Calculated properties

With r2SCAN, we obtain for cubic GdPt4In(210) (F-43m) a surface energy of 1.4 J/m².
With r2SCAN, we obtain for orthorhombic Mn5Ir (Cmmm) a volume of 14 Å³ per atom.
With r2SCAN, we obtain for cubic Nb3W (Fm-3m) a shear modulus of 37 GPa and a Young's modulus of 105 GPa.
Calculations on MoAlGe (F222) with r2SCAN yield a net moment of 0.0 μB per atom.
Calculations on orthorhombic AgCdInSe3 (C222_1) with r2SCAN+rVV10 yield a shear modulus of 13 GPa and a Young's modulus of 36 GPa.
Calculations on monoclinic Na2Zn2S3(10-2) (P2_1/c) with r2SCAN+rVV10 yield a surface energy of 0.4 J/m².
With rev-vdW-DF2, we obtain for monoclinic SbTe2 (C2/m) an energy of formation of -0.1 eV per atom.
With r2SCANh, we obtain for tetragonal ScGa11Al4P16 (I-42m) a calculated band gap with spin-orbit coupling of 2.22 eV, a density of 3.56 g/cm³ and an energy above competing phases of 56 meV/atom.
With r2SCAN+rVV10, we obtain for rhombohedral GeAsTe3 (R-3) a volume of 30 Å³ per atom.
With r2SCAN+rVV10, we obtain for monoclinic CsCu2Se3 (C2/m) a volume of 27 Å³ per atom.
With the study of doping limits (r2SCAN+rVV10, against HSE06's band edges), we obtain for monoclinic InAl2As3 (Cc) a n-type doping limit below the conduction-band bottom of -0.131 eV and a p-type doping limit above the valence-band top of -0.35 eV.
Calculations on orthorhombic Y5Cu2Te2 (Cmce) with r2SCAN+rVV10 yield a net moment of 0.1 μB per atom.
Calculations on monoclinic AgMg2InS4 (Cm) with r2SCAN yield a shear modulus of 17 GPa and a Young's modulus of 47 GPa.
With r2SCAN+rVV10, we obtain for monoclinic YbAu2In4 (P2_1/m) a bulk modulus of 78 GPa.
With r2SCAN, we obtain for orthorhombic TiNbB2(111) (Amm2) a surface energy of 3.0 J/m².
Calculations on tetragonal ScMgIr2 (P4/mmm) with r2SCAN yield an adsorption energy of NH3 by r2SCAN of -0.98 eV.